Calculated properties

Formula; Symmetry; System; Method; Typical nearest-neighbour Ag–Ag separation [Å]; Typical shortest Ag–Ni distance for each Ag atom [Å]; Typical shortest Ag–Si distance for each Ag atom [Å]; Typical nearest-neighbour Ni–Ni separation [Å]; Typical shortest Ni–Si distance for each Ni atom [Å]; Typical nearest-neighbour Si–Si separation [Å]
nickel monosilicide (NiSi); Pnma; Ag randomly substituted for Ni, concentration 12% on the nickel sublattice, 6.2 per 100 sites overall; GGA-PBEsol; 3.59; 2.67; 2.42; 2.65; 2.27; 2.63